An O atom (bonded to 1 In, 1 Ga and 1 Zn; 3.04 Å from the defect) at an O vacancy holding two H (charge 0; as two H on metals; the missing O was bonded to 1 In, 1 Ga and 1 Zn; nearest metals Ga at 1.9 Å, Zn at 2.3 Å, In at 2.5 Å, Ga at 2.8 Å and Ga at 3.1 Å) in amorphous InGaZnO$_{4}$ (a-InGaZnO$_{4}$) was studied in r2SCAN meta-GGA (remark: such values missed their lab check; a learned potential made the glass; includes a lasting rearrangement of the glass), where its NQCC C_Q for ¹⁷O equals 5.26 MHz and its η (EFG) equals 0.16.
Within optB88-vdW//rev-vdW-DF2, the ligand-loss step on Al/Sc-terminated Al$_{3}$Sc(111) (Sc(CH$_{3}$C(CH$_{2}$)CH$_{3}$)I2* → ScI$_{2}$* + CH$_{3}$C(CH$_{2}$)CH$_{3}$*) (remark: the same calculation in rev-vdW-DF2 missed its lab check) is found to have a transition-state energy relative to the adsorbed reactant of 0.76 eV.